Simulation summary

LDA on r²SCAN+rVV10 geometries gives a slab model of the orthorhombic Pca21 HfO₂ (101) surface (free-standing, 8 cation layers) (polarization along c, 2 F⁻ adsorbed on the positive surface and 2 O replaced by F on the negative surface per 36 Å² cell) (remark: not checked against measurements; it may have no barrier to the lower form; only metastable) a vacuum level step across the film (positive-polarization side minus negative-polarization side) of 0.49 eV.
DFT (PBEsol) predicts that randomly distributed O interstitials in cubic Al1 Mo3 (No. 223) (defect-to-lattice-site ratio 12.0:100) has an rms displacement u_rms of atoms from their lattice sites of 0.21 Å, a maximum principal strain across cells, referenced to the volume-matched perfect crystal, with an uncertainty of up to 2 percentage points of 0.8 %, an average CN (interstitial–Al) of 1 and an average CN (interstitial–Mo) of 3.5.
DFT (r2SCAN) gives cleavage fracture on (110) planes in cubic PbSe (lead monoselenide) (No. 225) (cleaved between atomic layers 2.18 Å apart, each surface terminated by both Pb and Se) a traction at a rigid opening displacement of 0.15 Å of 3.22 GPa, a traction at a rigid opening displacement of 0.3 Å of 5.21 GPa, a traction at a rigid opening displacement of 0.45 Å of 6.26 GPa, a traction at a rigid opening displacement of 0.6 Å of 6.65 GPa, a traction at a rigid opening displacement of 0.65 Å of 6.67 GPa and a traction at a rigid opening displacement of 0.8 Å of 6.49 GPa.
DD-PBE0 on HSE06 geometries gives Mn_Hf in hafnon (hafnium(IV) silicate) (charge 0, spin 3/2, about C2v symmetry, nucleus: O with 1 Si at 1.60 Å and 1 Hf at 2.00 Å, 2.81 Å from the atom with the most spin, mean of 2 alike) an isotropic ¹⁷O hyperfine constant A_iso of -1.59 MHz, an anisotropic ¹⁷O hyperfine coupling constant b (A∥ = a + 2b) of -1.16 MHz, an oxygen-17 quadrupole coupling constant (QCC) of -3.54 MHz and a Voronoi spin population of the atom of 0.012 electrons.
ωB97M-V//ωB97X-D3(BJ) predicts that the protonolysis reaction TaH₃I₂(g) + H₂(g) → TaH₄I(g) + HI(g) (remark: this method missed its lab check on transition metals' reaction enthalpies) has an enthalpy of reaction at 298 K of 169.1 kJ/mol, a reaction Gibbs energy Δ_rG at 100 °C and 1 bar of 160.2 kJ/mol, a reaction Gibbs energy Δ_rG at 200 °C and 1 bar of 157.4 kJ/mol, a reaction Gibbs energy Δ_rG at 300 °C and 1 bar of 154.7 kJ/mol and a reaction Gibbs energy Δ_rG at 400 °C and 1 bar of 152.0 kJ/mol.
r²SCAN+rVV10//rev-vdW-DF2 gives the reaction Sc(N(CH3)2)3* → Sc(N(CH3)2)2* + N(CH3)2* on Al/Sc-terminated Al3Sc(111) precovered with 10.3 H per nm² (2.03 nm² cell) (remark: the same calculation in rev-vdW-DF2 missed its lab check on clean surfaces' barriers) a transition-state energy relative to the gas-phase reactant of -1.20 eV and a ΔΔE_TS (covered − clean, each vs. gas phase) of 0.99 eV.
DFT (r2SCAN) predicts that the Mg_Al-Zn_Al associate in alpha-aluminum(III) oxide (most stable configuration of each charge state) (remark: not checked against measurements) has a relaxation volume for q = -1, E_F at the VBM of 8.5 Å³ and a relaxation volume for q = -1, E_F at the CBM of 0.6 Å³.
rev-vdW-DF2 on r²SCAN+rVV10 geometries predicts that one He atom in silicon-rich amorphous SiN:H network in which H makes up 13% of the atoms (Si₅₂N₅₆H₁₆ cell) (most favorable site in one cell, center to nearest glass atom 2.52 Å before insertion, shortest contact after insertion 2.56 Å for He–H) (remark: not checked against measurements; the glass is a bond-switching model) has a binding energy of the dissolved species in the host (free gas as zero, negative if bound) of -0.03 eV.
hybrid DFT (HSE06) gives the H-decorated O vacancy close to the interface of SiO₂ on Si(001) (z = 0.5 Å into amorphous SiO₂, with z = 0 at interface 1) (remark: one site in one model; shallow levels aren't counted) a stable charge state q for E_F = E_V (Si) of 1 e and an equilibrium charge state at E_F = E_C in Si of -1 e.
hybrid DFT (HSE06) predicts that Zr_C in diamond (carbon) (most stable configuration of each charge state) has a lowest principal elastic dipole moment at charge 0 (positive sign: defect expands the lattice) of 22.6 eV, an intermediate principal elastic dipole component, charge 0 (sign convention: positive = expansive) of 58.0 eV and a maximum eigenvalue of the elastic dipole tensor P_ij for q = 0 (positive = expansive) of 58.0 eV.
r²SCAN+rVV10 predicts that a free-standing (10-10) film of 6 cation layers cut from wurtzite (P63mc) GaN (2×1 cell, bare, doped with 1 Al for Ga per 33 Å² cell, dopants in the middle layers) (remark: not checked against measurements) has an average ECN of Al of 4.0, a mean Al bond distance of 1.892 Å, an avg. Al partial charge (Bader) of 2.41 e and a mean change in the vectors of bonds distant from the dopant sites of 0.00 Å.
binary-encounter-Bethe (BEB) theory on G0W0 levels//ωB97X-D3(BJ) gives gaseous Si(NMe2)3(OiPr) (name: tris(dimethylamino)(isopropoxy)silane) (remark: not checked against measurements) a total ionisation cross section σ_ion for 10 eV electrons of 0.759 Å², a total ionisation cross section σ_ion for 12 eV electrons of 1.95 Å², a total ionisation cross section σ_ion for 15 eV electrons of 5.43 Å², a total ionisation cross section σ_ion for 20 eV electrons of 14.1 Å², a total ionisation cross section σ_ion for 30 eV electrons of 26.9 Å² and a total ionisation cross section σ_ion for 50 eV electrons of 37.5 Å².